Simulation summary

Within DD-r²SCAN, Ga on Si's site next to N on Si's site in diamond cubic Si (Fd-3m) (in its lowest form at each charge) is found to have an algebraically smallest eigenvalue of P_ij, the elastic dipole tensor, in the 0 charge state (positive if the crystal expands) of -13.6 eV, a middle principal value of the elastic dipole tensor P_ij at q = 0 (positive = expands the crystal) of -13.6 eV and a P_1 in the 0 charge state (elastic dipole principal values ordered P_1 ≥ P_2 ≥ P_3, positive for dilatation of the crystal) of -5.8 eV.